Computed values

Within r²SCAN+rVV10, the (11-23) surface of AuCaSb [P6₃mc, #186] is found to have a specific surface energy of 0.90 J m⁻².
The (110) surface of BiAuY [F-43m, #216] was studied in r²SCAN+rVV10, where its workfunction equals 4.05 eV.